Simulation summary

* amorphous Al2O3 with 7.2 OH per nm², surface O atom (bonded to H and 2 Al, and to Hf of the adsorbate; donating an H bond to O; 1.2 Å below the adsorbate-free surface's top heavy atom) beside intact adsorbed Hf(NEtMe)4, coverage 0.45 per nm²: r²SCAN ΔSCF on r²SCAN+rVV10 geometries (remark: its lab check passed, but had no case like this; one small patch, and a learned potential made the glass; the surface is metastable, as it has a lower form; at best metastable, as a reacted form is lower) EB(O 1s) (adsorbate-free surface E_vac = 0, calibrated to one experimental line) 537.18 eV, O 1s core-level shift with respect to the substrate line 1.15 eV, O 1s BE shift from the substrate line (initial-state part only) 1.03 eV, final-state contribution to the O 1s core-level shift relative to the substrate peak 0.12 eV
* the reaction Al(CH3O)(CH3)* → Al(CH3O)* + CH3* on Al-terminated D023-ZrAl3(110): rev-vdW-DF2 (remark: this method puts whole depositions too far uphill) ΔE_rxn (species adsorbed separately) 0.77 eV